Calculated properties

At the MACE-MPA-0 (machine-learned potential) level, NbRuO4 (space group Cmmm) shows an average volume per atom of 11.7 Å³/atom.
According to optB88-vdW, HgPNI2 (space group Amm2) (at p = 1 GPa) has an average volume per atom of 30.5 Å³/atom.
At the r²SCAN level, NbTaK2O6 (space group Pm) (biaxially strained by -0.75% in the (001) plane) shows an average volume per atom of 12.8 Å³/atom.
According to GGA-PBE, TiMoSi4 (space group F222) (+4.5% uniaxial strain along [001]) has a mean density of states in a window of roughly ±0.2 eV centred on E_F of 0.387 states/eV per atom, a ΔE vs. the undeformed cell of 23.87 meV atom⁻¹ and a uniaxial stress (+ tensile, − compressive) of 11.68 GPa.